DFT results

| compound | space group | case | theory | remark | result |
|---|---|---|---|---|---|
| CaNi2Ga | P63/mmc | (10-10) slab, slab thickness = 10.6 Å | DFT-PBEsol | - | γ_surf 1.76 J m⁻² |
| Au2InBSe4 | I-4 | - | DFT-PBEsol | - | average volume per atom 22.6 Å³/atom |
| Sc3RhCo2Ge3 | Amm2 | (010) surface, 16.6 Å film | DFT (r2SCAN) | - | electronic density of states near the Fermi level (within about 0.2 eV) 0.652 states/eV per atom |
| InAlPSb | R3m | (11-20) slab, slab thickness = 10.5 Å | DFT (r2SCAN) | - | valence band maximum below the vacuum level 4.91 eV |
| CrMnRh6 | P4/mmm | - | GAM | - | electronic density of states near the Fermi level (within about 0.4 eV) 1.138 states/eV per atom; spin polarization near the Fermi level 27.79 %; largest on-site spin moment 3.557 μ_B |
| M-YTaO4 | - | La replacing Ta, sublattice concentration 1/8 | DFT (r2SCAN) | - | a 7.143 Å; unit cell dimension b 11.02 Å; unit cell dimension c 5.171 Å; doped-site bond distance d_avg, averaged over the 4 nearest neighbours 2.297 Å; relative variation of the volume per atom 2.385 % |
| Mg4Zn3O7 | R-3m | - | PBEsol+D3(BJ) | - | computed largest energy gap near the Fermi level 2.492 eV; computed energy gap between occupied and unoccupied states 2.492 eV |
| MnPdP | P4/nmm | (100) surface, 3.6 Å film | DFT-PBEsol | - | computed band-gap energy 0.00 eV |
| CsYbS2 | P63/mmc | Cl replacing S, sublattice concentration 1/16 | DFT-PBEsol | - | electronic density of states near the Fermi level (within about 0.4 eV) 3.366 states/eV per atom |
| SrLaRu2Si2 | P4mm | neutral Ru-on-La antisite defect, 24-atom host supercell, chemical potentials taken from the elemental phases | DFT-PBEsol | - | E_form 3.76 eV |
| NbMo8 | I4/mmm | - | r²SCAN+D3(BJ) | - | electronic density of states near the Fermi level (within about 0.2 eV) 0.499 states/eV per atom |
| Al7P2As3Sb2 | R3m | C substituting for P (site 2 of 2), 1 in 8 | DFT (r2SCAN) | doubtful: the moment doesn't fit the electron count, so bands are partly filled on this k-mesh | total spin moment per cell 0.556 μ_B; largest on-site spin moment 0.051 μ_B |
| Ti6ZnGa | Pm-3 | - | DFT-PBEsol | - | average volume per atom 15.5 Å³/atom |
| Mg2Cd3Te5 | I-4m2 | - | MACE-MPA-0 (machine-learned potential) | - | formation energy from the elements -0.65 eV atom⁻¹ |
| Bi5SbSe3Te6 | Cm | sheet, 2 layers | rev-vdW-DF2 | - | computed direct gap Eg,dir 0.501 eV |
| Si | P21/m | Ga substituting for Si (site 6 of 9), 1 in 36 | hybrid DFT (HSE06) | doubtful: it includes the strain energy of another functional's geometry | energy of substitution 1.04 eV |
| NiAg2Cu4 | I4mm | (100) slab, slab thickness = 5.5 Å | hybrid DFT (HSE06) | doubtful: it includes the strain energy of another functional's geometry | γ_surf 1.30 J m⁻² |
| MnPt2Ni4 | P-1 | - | DFT-PBEsol | - | computed band-gap energy 0.00 eV |
| Ca2GeTe3 | Immm | - | MACE-MPA-0 (machine-learned potential) | - | B0 42 GPa |
| PdFe5Pt | Cm | - | DFT (r2SCAN) | doubtful: it includes the strain energy of another functional's geometry | formation energy from the elements -0.11 eV atom⁻¹ |
| Nb8Ir | I4/mmm | (110) slab, slab thickness = 13.7 Å | hybrid DFT (HSE06) | - | computed band-gap energy 0.00 eV |
| Rh4CuZnGa2 | P4/mmm | - | BEEF-vdW | - | electronic density of states near the Fermi level (within about 0.4 eV) 0.627 states/eV per atom |
| TaWMo | Fmm2 | - | EAM (force field) | - | average volume per atom 16.4 Å³/atom |
| Sr4Nb3SbO14 | Cm | - | SevenNet-l3i5 (machine-learned potential) | - | B0 100 GPa |
| Ti4MoN4 | I4/m | (100) slab, slab thickness = 13.2 Å | hybrid DFT (HSE06) | - | WF 2.82 eV |
| RuCo4Cu3 | Pmmm | - | DFT-PBEsol | - | average volume per atom 11.2 Å³/atom |
| CdHg2Te3 | Cmc21 | - | DFT (r2SCAN) | - | volumetric mass density 6.989 g/cm^3; avg. NN distance rNN 2.842 Å; a 13.91 Å; unit cell dimension b 8.034 Å; unit cell dimension c 7.621 Å; mean interatomic distance between cadmium and its 4 nearest neighbouring atoms 2.842 Å |
| MnFeGa | I4mm | (110) surface, 5.5 Å film | DFT (r2SCAN) | doubtful | WF 4.04 eV |
| AlNbO4 | C2/c | (010) slab, slab thickness = 15.1 Å | hybrid DFT (HSE06) | - | valence band maximum below the vacuum level 8.03 eV |
| U4B3C5 | Pmm2 | - | optB86b-vdW | - | electronic density of states near the Fermi level (within about 0.4 eV) 1.188 states/eV per atom |
| Hf3Zr2Se10 | - | 2D sheet | hybrid DFT (HSE06) | - | valence band maximum below the vacuum level 6.20 eV |
| Sn2Sb2STe4 | P-3m1 | Br substituting for Te (6-fold site), 1 in 16 | hybrid DFT (HSE06) | - | computed largest energy gap near the Fermi level 0.251 eV; computed energy gap between occupied and unoccupied states 0.000 eV |